ordered GeTe0.875Se0.125 in R3m, Se antisite on the Te site, Wyck. 3a, frac. coords. 0 0 0.27, most defect-favoring growth limit
functional: r2SCAN+rVV10 with HSE06 band edges
formation energy in the 0 charge state with the Fermi level at the valence band maximum: 0.14 eV

auric oxide in Fdd2, Cu at an interstitial site, chemical potentials set by the host's decomposition products
functional: r2SCAN with HSE06 band edges
formation energy in the +2 charge state with the Fermi level at the valence band maximum: 0.11 eV

kotoite-type magnesium orthoborate, Ge atom occupying a B lattice site, in the growth environment that most promotes this defect
functional: r2SCAN with HSE06 band edges
formation energy in the +1 charge state with the Fermi level at the valence band maximum: -1.56 eV

ordered Ba0.75Sr0.25O in Cmmm, vanadium atom occupying a Sr lattice site, in the growth environment that most promotes this defect
functional: r2SCAN with HSE06 band edges
remark: further charges may be stable
formation energy in the +3 charge state with the Fermi level at the valence band maximum: -6.52 eV
formation energy in the +2 charge state with the Fermi level at the valence band maximum: -4.22 eV
formation energy in the +1 charge state with the Fermi level at the valence band maximum: -1.11 eV
formation energy in the 0 charge state with the Fermi level at the valence band maximum: 1.83 eV

NbO(AsO4) in P4/n, Ni atom occupying a Nb lattice site, in the growth environment that most promotes this defect
functional: r2SCAN with HSE06 band edges
remark: further charges may be stable
formation energy in the +2 charge state with the Fermi level at the valence band maximum: 1.97 eV
formation energy in the +1 charge state with the Fermi level at the valence band maximum: 3.06 eV
formation energy in the 0 charge state with the Fermi level at the valence band maximum: 4.46 eV
formation energy in the -1 charge state with the Fermi level at the valence band maximum: 6.44 eV
formation energy in the -2 charge state with the Fermi level at the valence band maximum: 9.10 eV

diamond-cubic Ge in Fd-3m, interstitial Ti, in the growth that favours it most
functional: r2SCAN with HSE06 band edges
formation energy in the +3 charge state with the Fermi level at the valence band maximum: 3.05 eV
formation energy in the +2 charge state with the Fermi level at the valence band maximum: 2.68 eV
formation energy in the +1 charge state with the Fermi level at the valence band maximum: 2.80 eV

vanadium(V) oxyfluoride in P21/c, F interstitial, chemical potentials set by the host's decomposition products
functional: r2SCAN+rVV10 with HSE06 band edges
formation energy in the +1 charge state with the Fermi level at the valence band maximum: 0.67 eV

tetragonal zircon BVO in I41/amd, vanadium interstitial, in the growth environment that most promotes this defect
functional: r2SCAN with HSE06 band edges
remark: further charges may be stable
formation energy in the +1 charge state with the Fermi level at the valence band maximum: -0.12 eV

barium tetratitanate in Pmmn, Nb atom occupying a Ti lattice site, 4e site at (0.25, 0.54, 0.69), most favorable growth conditions for the defect
functional: r2SCAN with HSE06 band edges
formation energy in the +1 charge state with the Fermi level at the valence band maximum: -3.48 eV
formation energy in the -1 charge state with the Fermi level at the valence band maximum: 4.58 eV

w-indium nitride, S atom occupying a N lattice site, chemical potentials set by the host's decomposition products
functional: r2SCAN with HSE06 band edges
remark: further charges may be stable; Its formation energy is below zero at every Fermi level, so either the crystal takes up this defect in bulk, or a competing phase that would limit it isn't listed
formation energy in the +1 charge state with the Fermi level at the valence band maximum: -0.98 eV
formation energy in the 0 charge state with the Fermi level at the valence band maximum: -0.31 eV

Hf3O3N2 in Cm, Al atom occupying a Hf lattice site, Wyck. 2a, frac. coords. 0.73 0 0.88, most defect-favoring growth limit
functional: r2SCAN with HSE06 band edges
formation energy in the 0 charge state with the Fermi level at the valence band maximum: 3.17 eV
formation energy in the -1 charge state with the Fermi level at the valence band maximum: 4.08 eV

β-calcium nitride, S atom occupying a N lattice site, in the growth environment that most promotes this defect
functional: r2SCAN with HSE06 band edges
remark: further charges may be stable
formation energy in the +1 charge state with the Fermi level at the valence band maximum: -0.56 eV
formation energy in the 0 charge state with the Fermi level at the valence band maximum: 1.13 eV

Zn4B6O13 in I-43m, Zn interstitial, in the growth environment that most promotes this defect
functional: r2SCAN with HSE06 band edges
remark: further charges may be stable
formation energy in the +1 charge state with the Fermi level at the valence band maximum: -0.29 eV

Ca2LaNbO6 in R3, Ca on La's site, in the growth that favours it most
functional: r2SCAN with HSE06 band edges
formation energy in the 0 charge state with the Fermi level at the valence band maximum: 0.94 eV
formation energy in the -1 charge state with the Fermi level at the valence band maximum: 1.95 eV

Sr2Bi2O7 in Imma, Sr interstitial, chemical potentials set by the host's decomposition products
functional: r2SCAN with HSE06 band edges
remark: further charges may be stable
formation energy in the +2 charge state with the Fermi level at the valence band maximum: -0.31 eV
formation energy in the +1 charge state with the Fermi level at the valence band maximum: 1.31 eV

BaNdGaO4 in P212121, La on Ba's site, in the growth that favours it most
functional: r2SCAN with HSE06 band edges
remark: further charges may be stable
formation energy in the +1 charge state with the Fermi level at the valence band maximum: -2.80 eV
formation energy in the -1 charge state with the Fermi level at the valence band maximum: 6.10 eV

aluminium vanadate in P-1, Al antisite on the vanadium site, 2i site, fractional coordinates 0.2, 0.1, 0.84, growth regime where this defect forms most readily
functional: r2SCAN with HSE06 band edges
formation energy in the +1 charge state with the Fermi level at the valence band maximum: 2.60 eV
formation energy in the -1 charge state with the Fermi level at the valence band maximum: 5.55 eV
formation energy in the -2 charge state with the Fermi level at the valence band maximum: 8.11 eV

ordered LiTa0.5Nb0.5O3 in R3, Ti atom occupying a Ta lattice site, in the growth environment that most promotes this defect
functional: r2SCAN with HSE06 band edges
formation energy in the +2 charge state with the Fermi level at the valence band maximum: -0.82 eV

Ba2Nb2O7 in Cmc21, Nb interstitial, in the growth environment that most promotes this defect
functional: r2SCAN with HSE06 band edges
remark: further charges may be stable
formation energy in the +5 charge state with the Fermi level at the valence band maximum: -15.87 eV
formation energy in the +4 charge state with the Fermi level at the valence band maximum: -12.19 eV
formation energy in the +3 charge state with the Fermi level at the valence band maximum: -8.47 eV

La3CuO2S3 in Pnma, S on O's site, site 4c at 0.23 0.25 0.99, in the growth that favours it most
functional: r2SCAN with HSE06 band edges
formation energy in the +1 charge state with the Fermi level at the valence band maximum: 1.33 eV
formation energy in the 0 charge state with the Fermi level at the valence band maximum: 1.35 eV

K4Nb8SiO18(PO4)4 in P-4m2, Ba atom occupying a K lattice site, Wyck. 1a, frac. coords. 0 0 0, most defect-favoring growth limit
functional: r2SCAN with HSE06 band edges
remark: further charges may be stable; By its imaginary polar vibration the perfect crystal would distort at 0 K, and these numbers are for the undistorted form
formation energy in the 0 charge state with the Fermi level at the valence band maximum: 0.56 eV

2H-molybdenum disulphide, Ge atom occupying a Mo lattice site, in the growth environment that most promotes this defect
functional: r2SCAN+rVV10 with HSE06 band edges
formation energy in the -1 charge state with the Fermi level at the valence band maximum: 3.98 eV
formation energy in the -2 charge state with the Fermi level at the valence band maximum: 4.83 eV

double perovskite strontium aluminum niobate, W atom occupying a Nb lattice site, in the growth environment that most promotes this defect
functional: r2SCAN with HSE06 band edges
remark: further charges may be stable
formation energy in the +1 charge state with the Fermi level at the valence band maximum: -3.30 eV
formation energy in the 0 charge state with the Fermi level at the valence band maximum: 0.48 eV
formation energy in the -1 charge state with the Fermi level at the valence band maximum: 4.66 eV
formation energy in the -2 charge state with the Fermi level at the valence band maximum: 9.36 eV

baddeleyite-type niobium oxynitride, C atom occupying a N lattice site, chemical potentials set by the host's decomposition products
functional: r2SCAN with HSE06 band edges
remark: further charges may be stable
formation energy in the +2 charge state with the Fermi level at the valence band maximum: 0.19 eV